α-quartz SiO2(0001) with 9.7 geminal silanols per nm², after 6.3 exchanges per nm² of OH for Cl, one impact of a neutral 50 eV Ar atom, incident along the normal, on a line that passes 1.52 Å from Cl 0.7 Å above the top and 1.33 Å from O 2.2 Å below the top, slab at 0 K, at the moment of the greatest force on the projectile by r²SCAN+rVV10 on r²SCAN geometries (remark: not checked against measurements; one trajectory, not a mean) → PE vs. resting slab + distant projectile 12.28 eV